First-principles data

| compound | symmetry | case | functional | remark | result | observed |
|---|---|---|---|---|---|---|
| Co3Ni5Cu2 | P3m1 | Al substituting for Ni (site 5 of 5), 20% Al | LDA | - | DOS within ~0.4 eV of E_F 1.139 states/eV per atom; spin polarisation near the Fermi level -57.63 %; maximum site-projected spin moment 1.659 Bohr magnetons | - |
| Ta2NbWSe8 | Pmm2 | N substituting for Se (next to 1 Ta and 2 W), 1 in 16 | r2SCAN+rVV10 | - | DOS within ~0.4 eV of E_F 0.498 states/eV per atom | - |
| Al₈PAs₅Sb₂ | Cm, no. 8 | neutral vacant Al site (site 5 of 8), 32-atom supercell, elemental reference states | PBEsol | doubtful | E_f 2.50 eV | - |
| ordered Ge₀.₁₈₇₅Si₀.₈₁₂₅ | C2, no. 5 | neutral vacant Ge site (site 2 of 2), 48 atoms per supercell | HSEsol | - | theoretical HOMO-LUMO energy gap ΔE_HL 0.144 eV | - |
| 6H-barium ruthenate | - | La substituting for Ba (site 1 of 2), 1 of 6 replaced | r2SCAN | - | energy of substitution -1.58 eV | - |
| Si2GeSn | P2/m | (100) surface, 6.7 Å film, hydrogen-capped | HSE06 | - | conduction band minimum below the vacuum level 3.68 eV | - |
| ScNiAlN(100) | P4/nmm, no. 129 | 8.3-Å-thick slab | r2SCAN+rVV10 | - | surface energy γ 1.90 J/m^2 | - |
| strontium metavanadate (SrV₂O₆) | C2/m, no. 12 | Ag substituting for Sr, 1 of 6 replaced | HSE06 | doubtful: it includes the strain energy of another functional's geometry | energy of substitution 7.54 eV | - |
| antimony telluroiodide (SbTeI) | C2/m, no. 12 | - | HSE06+D3(BJ) | - | theoretical maximum gap around the Fermi energy 1.205 eV; theoretical HOMO-LUMO energy gap ΔE_HL 1.205 eV | SbTeI (phase not stated): optical gap 1.25 eV (along c, light polarised E parallel to c) |
| CdSnO₂(001) | P2₁/m, no. 11 | 15.3-Å-thick slab | HSE06 | - | conduction band minimum below the vacuum level 3.76 eV | - |
| Na₅H₄F | R-3m, no. 166 | neutral interstitial Li, 40-atom supercell, elemental reference states | r2SCAN | - | E_f 2.54 eV | - |
| SrGa₂Al₆ | P4/mmm, no. 123 | neutral Al antisite on the Ga site, 36-atom supercell, elemental reference states | PET-OMat-S (machine-learned potential) | - | E_f 0.36 eV | - |
| hcp ruthenium metal | - | - | r2SCAN+SOC | - | DOS within ~0.4 eV of E_F 0.789 states/eV per atom | - |
| Ti11SbAl4C8 | Aem2 | far pair | r2SCAN+SOC | - | DOS within ~0.4 eV of E_F 0.332 states/eV per atom | - |
| Cd₂HgTe₃(010) | Cmc2₁, no. 36 | 11.9-Å-thick slab | r2SCAN | - | conduction band minimum below the vacuum level 4.08 eV | - |
| Ba₄In₂O | P2₁/m, no. 11 | neutral interstitial N, 28 atoms per supercell | r2SCAN | - | DOS within ~0.4 eV of E_F 0.642 states/eV per atom | - |
| ordered Cd₀.₅Zn₀.₅S | F-43m, no. 216 | neutral vacant S site (next to 4 Cd), 32-atom supercell, elemental reference states | r2SCAN | - | E_f 2.11 eV | - |
| LaOs₂B₂ | Fddd, no. 70 | P substituting for B, 1 of 12 replaced | HSE06 | - | DOS within ~0.4 eV of E_F 0.243 states/eV per atom | - |
| Y₆Lu₂O | Fm-3m, no. 225 | - | r2SCAN | - | average volume per atom 28.1 Å3/atom | - |
| Ga₂BN₂P | Imm2, no. 44 | - | HSE06 | - | hole eff. mass (directional harmonic avg.) 0.358 m0; shear modulus (VRH average) 119.7 GPa; VRH-averaged elastic modulus E 295.0 GPa; ν (Hill average) 0.232; aggregate compressional wave velocity V_P 8.276 km/s; polycrystalline shear wave velocity 4.889 km/s | - |
| V₄MoIr₅(110) | P4/mmm, no. 123 | 3.9-Å-thick slab | r2SCAN+SOC | - | work function φ 4.71 eV | - |
| YPdZn(10-10) | P-62m, no. 189 | 18.7-Å-thick slab | PBEsol | - | work function φ 3.25 eV | - |
| MgMn₂P₂O₈F₂ | P1, no. 1 | - | BEEF-vdW | - | theoretical maximum gap around the Fermi energy 0.787 eV; theoretical HOMO-LUMO energy gap ΔE_HL 0.787 eV | - |
| spinel Mg₂VO₄ | - | Au substituting for vanadium, 1 of 4 replaced | r2SCAN | - | DOS within ~0.4 eV of E_F 0.219 states/eV per atom; maximum site-projected spin moment 0.524 Bohr magnetons | - |
| Nb₄NiInC₂(11-20) | P-6m2, no. 187 | 4.7-Å-thick slab | BLYP | doubtful: it includes the strain energy of another functional's geometry | surface energy γ 1.84 J/m^2 | - |
| NbWTe4 | P-3m1 | Bi substituting for W, 1 in 6 | HSE03 | - | DOS within ~0.4 eV of E_F 0.498 states/eV per atom | - |
| HfTiV2O8 | Imm2 | neutral V vacancy (site 1 of 2), 36-atom cell | PBEsol+DMFT | - | long-time d-shell moment in the paramagnet (maximum over sites) 0.804 Bohr magnetons; maximum short-time (τ = 0) d-shell moment 1.573 Bohr magnetons | - |
| La₆P₃As₂Bi | P-1, no. 2 | - | vdW-DF3-opt1 | - | theoretical HOMO-LUMO energy gap ΔE_HL 0.000 eV | - |
| YCuOSe(100) | P4/nmm, no. 129 | 9.6-Å-thick slab | HISS | - | conduction band minimum below the vacuum level 2.44 eV | - |
| Sc₃RhNi₂Si₂Ge | Pm, no. 6 | - | PBEsol | - | formation energy from the elements -0.95 eV/atom | - |
| AcGaF₆(11-20) | R-3m, no. 166 | 7.1-Å-thick slab | HISS | - | VBM depth below vacuum 11.70 eV | - |
| Cs2CdGeTe4 | I-42m | (100) surface, 18.0 Å film | TM | doubtful: it includes the strain energy of another functional's geometry | surface energy γ 0.23 J/m^2 | - |